| Formula | Symmetry | Method | Remark | Mixing enthalpy with respect to Cmcm AgBiSF2 and Cmcm AgBiSeF2 [meV per atom] |
|---|---|---|---|---|
| Ag2Bi2SeSF4 | Amm2 | PET-MAD-S 1.6 (machine-learned potential) | doubtful: the cell and its end members may not have kept one structure | 0.995 |